CaO2 [Pna21], (010) surface, 7.2 Å film by N12-SX -> VBM depth below vacuum 5.14 eV
In4GaAs2Sb3 [I-4m2], (100) surface, 6.7 Å film by r2SCAN+D3(BJ) -> VBM depth below vacuum 4.68 eV
TlAsTe₂(112̄0) surface [R3m], 4.2 Å thick film by BEEF-vdW -> VBM depth below vacuum 5.06 eV
Y₄SnC₂Bi(112̄0) surface [P6̄m2], 3.6 Å thick film by DFT-HSE06 -> VBM depth below vacuum 2.68 eV
Al₂In₃PSb₄(112̄0) surface [R3m], 6.6 Å thick film by HSE12s -> VBM depth below vacuum 5.28 eV
MgZn5O6 [C2/m], (100) surface, 6.4 Å film by DFT (LDA) -> VBM depth below vacuum 5.45 eV
In5P3As2 [C2], (100) surface, 14.1 Å film by EV93 -> VBM depth below vacuum 4.12 eV
ZnHgCd₃S₅(112̄0) surface [R3m], 4.1 Å thick film by PBEsol+D3 -> VBM depth below vacuum 5.82 eV
GaRbPH(112̄0) surface [P3m1], 3.9 Å thick film by DFT-r2SCAN -> VBM depth below vacuum 3.54 eV
SrSnS2 [P21/m], (100) surface, 8.4 Å film by vdW-DF2 -> VBM depth below vacuum 4.85 eV
PbCa₄Te₅(100) surface [I4/mmm], 9.0 Å thick film by DFT-PBEsol -> VBM depth below vacuum 4.55 eV
Pb4SnSTe4 [Cm], (010) surface, 9.1 Å film by DFT-HSE06 -> VBM depth below vacuum 4.91 eV
InAuTe₂(001) surface [I4̄2m], 6.9 Å thick film by DFT-PBEsol -> VBM depth below vacuum 5.68 eV
Ga₃InSe₄ [Cm], two-dimensional (2D) nanosheet, 1-layer by HSE06+D3 (remark: doubtful) -> VBM depth below vacuum 6.38 eV
MgSb2F8 [C2/m], sheet, 1 layer by SCAN+rVV10 -> VBM depth below vacuum 7.20 eV
Ag3AuS2 [Ibam], (010) surface, 6.3 Å film by MS1 -> VBM depth below vacuum 4.99 eV